GaAlAsSb (space group P3m1) (-2% biaxial strain in the (0001) plane) was studied in SCAN, where its electron effective mass equals 0.30 mₑ.
Within DFT (LDA), CsCaH$_{3}$ (caesium calcium hydride) (space group Pm$\bar{3}$m) (-1% biaxial strain in the (111) plane) is found to have a lowest q = 0 optical phonon frequency ν$_{opt}$ (minus sign if imaginary) of 115.8 cm⁻¹, a one-third of the trace of the high-frequency dielectric tensor of 3.875, a long-wavelength refractive index n$_{∞}$ averaged over polarisation directions of 1.969 and an optical birefringence (extraordinary minus ordinary) of -0.003.
A freestanding sheet of TaSnS$_{3}$Se was studied in DFT (PBEsol), where its E$_{vac}$ − E$_{F}$ equals 5.36 eV.
InCu$_{7}$O$_{4}$ (space group R$\bar{3}$m) (at 2 GPa) was studied in DFT (PBE), where its unit cell dimension a equals 6.241 angstrom, its lattice constant c equals 15.08 angstrom, its mass density equals 6.106 g cm⁻³, its mean nearest-neighbour (NN) spacing equals 1.904 angstrom, its distance from copper to the closest atom in its first coordination shell equals 1.802 angstrom and its first-shell Cu bond distance (max.) equals 1.910 angstrom.